Simulation summary

Task: estimate the DFT (PBEsol) result for K3RbLi4Te4 (I4mm) (remark: doubtful).
Answer: hole mass (harmonic mean over directions) 0.799 m_e